Simulation summary

polar orthorhombic (Pca21) Hf0.5Zr0.5O2 with Sc on 12.5% of the cation sites and compensating vacancies on 3.12% of the O sites, (001) film at +2% biaxial strain, one quasi-random Hf14Zr14Sc4O62 cell, uniform polarization reversal with oxygen crossing the cation planes, through Pbcm by LDA (remark: the same calculation in r2SCAN+rVV10 missed its lab check; real films switch at far lower fields) → theoretical intrinsic coercivity from the steepest slope of the polarization-reversal path, forward 18.2 MV/cm, backward-switching intrinsic Ec, from the steepest gradient of the energy–polarization path 17.7 MV/cm
Pca21 HfO2 with S replacing 6.25% of the anions, shift-across path via Pbcm (O crosses the cation planes), homogeneous reversal, Hf32O60S4 cell, zero stress by PBEsol (remark: the same calculation in r2SCAN+rVV10 missed its lab check; real films switch at far lower fields) → theoretical intrinsic coercivity from the steepest slope of the polarization-reversal path, forward 12.5 MV/cm, backward-switching intrinsic Ec, from the steepest gradient of the energy–polarization path 12.4 MV/cm
Pca2₁ Hf0.5Zr0.5O2 with 6.25% Pr on cation sites, compensated by vacancies on 1.56% of O sites, zero pressure, single Hf15Zr15Pr2O63 SQS realization, uniform (no nucleation or domain walls) switching through the tetragonal phase by PBEsol (remark: the same calculation in r2SCAN+rVV10 missed its lab check; the tetragonal structure is distorted; real films switch at far lower fields) → theoretical intrinsic coercivity from the steepest slope of the polarization-reversal path, forward 11.8 MV/cm, backward-switching intrinsic Ec, from the steepest gradient of the energy–polarization path 9.9 MV/cm
wurtzite AlN with 8.33% Mg and 8.33% Zr on the cation sublattice, (0001) layer under equibiaxial strain of -2%, one Al40Mg4Zr4N48 special quasi-random cell, domain-wall-free polarity inversion through the h-BN-like layered structure by PBEsol (remark: the same calculation in r2SCAN+rVV10 missed its lab check; real films switch at far lower fields) → theoretical intrinsic coercivity from the steepest slope of the polarization-reversal path, forward 35.3 MV/cm, backward-switching intrinsic Ec, from the steepest gradient of the energy–polarization path 34.8 MV/cm
Pca2₁ ZrO2 with 12.5% Sc on cation sites, compensated by vacancies on 3.12% of O sites, Zr28Sc4O62 SQS (one configuration), (001) film strained biaxially by +2%, collective polarization reversal, anions crossing the cation planes, Pbcm-mediated by r2SCAN+rVV10 (remark: this method missed its lab check; the polar phase is strongly distorted; real films switch at far lower fields) → theoretical intrinsic coercivity from the steepest slope of the polarization-reversal path, forward 16.6 MV/cm, backward-switching intrinsic Ec, from the steepest gradient of the energy–polarization path 16.3 MV/cm
wurtzite GaN with 8.33% Li and 8.33% Ta on the cation sublattice, zero stress, one Ga40Li4Ta4N48 SQS supercell, coherent switching path through the planar layered-hexagonal structure by r2SCAN+rVV10 (remark: this method missed its lab check; real films switch at far lower fields) → theoretical intrinsic coercivity from the steepest slope of the polarization-reversal path, forward 26.5 MV/cm, backward-switching intrinsic Ec, from the steepest gradient of the energy–polarization path 26.2 MV/cm
polar Pca2₁ orthorhombic ZrO2, (011) film, biaxial strain ε = +3%, uniform switching, tetragonal pathway by PBEsol (remark: the same calculation in r2SCAN+rVV10 missed its lab check; the tetragonal structure is distorted; real films switch at far lower fields) → theoretical intrinsic coercivity from the steepest slope of the polarization-reversal path, forward 9.1 MV/cm, backward-switching intrinsic Ec, from the steepest gradient of the energy–polarization path 9.1 MV/cm
polar orthorhombic (Pca21) HfO2 with Sc on 6.25% of the cation sites and compensating vacancies on 1.56% of the O sites, (001) film at -2% biaxial strain, one quasi-random Hf30Sc2O63 cell, uniform polarization reversal with the polar and spacer layers swapping roles by LDA (remark: the same calculation in r2SCAN+rVV10 missed its lab check; real films switch at far lower fields) → theoretical intrinsic coercivity from the steepest slope of the polarization-reversal path, forward 14.7 MV/cm, backward-switching intrinsic Ec, from the steepest gradient of the energy–polarization path 13.6 MV/cm